[r²SCAN+SOC] NbZr3HfN5 in I4mm (remark: doubtful): D(E) averaged from about 0.4 eV below to about 0.4 eV above EF = 0.343 states/eV per atom
[HSE06+D3] AlB3N2P2 in Cm, freestanding sheet, 2 monolayers: cleavage energy = 0.29 J/m²
[optB88-vdW] InMg5 in C2/m, zinc-on-magnesium substitution (ZnMg) (site 3 of 3), on 1 of 45 sublattice sites (remark: doubtful: it includes the strain energy of another functional's geometry): substitution energy E_sub = 0.01 eV
[HSE06] IrRh in Pmmn, (110) surface, 8.8 Å film: calculated VBM–CBM gap = 0.00 eV
[r²SCAN] In5Ir2Ba in Immm: volume per atom = 24.4 A^3/atom
[r²SCAN+rVV10] Fe3Ni in R-3m, (0001) surface, 5.7 Å film: D(E) averaged from about 0.2 eV below to about 0.2 eV above EF = 0.729 states/eV per atom, spin polarization ratio near the Fermi energy = -59.09 %, largest atomic spin magnetic moment = 3.178 μB
[PET-OMat-S (machine-learned potential)] In2AgNaTe4 in I-42m, (100) face, 9.6 Å thick: surface formation energy = 0.43 J/m²
[PET-OMat-S (machine-learned potential)] Pd4NiCoFe4Mn2 in Pmm2: VRH shear modulus G = 50.30 GPa, Young's modulus E in the Hill approximation = 131.5 GPa, maximum zone-centre vibrational frequency of the computational cell = 245.8 1/cm, energy of mixing ΔE_mix (reference states: Mn2Fe4CoNi5 and Mn2Fe4CoPd5, both in space group Pmm2) = 14.47 meV per atom, Poisson's ratio νH in the Hill approximation = 0.307, polycrystalline longitudinal sound velocity = 4.468 km s⁻¹
[RS-DDH] NiTa2O6 in P42/mnm, V substituting for Ta, 1 in 8: calculated max. energy gap near EF = 3.021 eV, calculated energy gap between occupied and unoccupied states = 3.021 eV, total spin moment per cell = 8 μB, largest atomic spin magnetic moment = 1.729 μB
[HSE06] GdTl9Te6 in I4/m, Cd substituting for Tl (9-fold site), 1 in 18: calculated max. energy gap near EF = 0.313 eV, calculated energy gap between occupied and unoccupied states = 0.000 eV
[HSE06] AlGa2InO6 in C2/c, (001) face, 7.8 Å thick: calculated VBM–CBM gap = 2.95 eV
[SCAN+rVV10] MgAgCu2 in I4/mmm, (100) surface, 7.7 Å film (remark: doubtful: it includes the strain energy of another functional's geometry): surface formation energy = 1.34 J/m²
[HSE06] LaScAs2Te2 in Pmn21: calculated VBM–CBM gap = 0.57 eV
[r²SCAN] chalcopyrite AlCuTe2, germanium-on-tellurium substitution (GeTe), doped with 12.5% germanium: lattice parameter c = 11.90 Å, mean dopant-site bond length (CN = 4) = 2.433 Å, per-atom volume change ΔV/V0 = -2.531 %
[optB86b-vdW] Pd3Pt3GeSi2 in P3, neutral platinum vacancy defect (VPt), 27-atom simulation cell, with respect to the elemental phases (remark: doubtful: it includes the strain energy of another functional's geometry): ΔEf = 1.35 eV
[r²SCAN+D3(BJ)] MoNbTa3S10 in R3m, neutral sulfur vacancy defect (VS) (site 6 of 10), 45-atom simulation cell, with respect to the elemental phases: ΔEf = 2.97 eV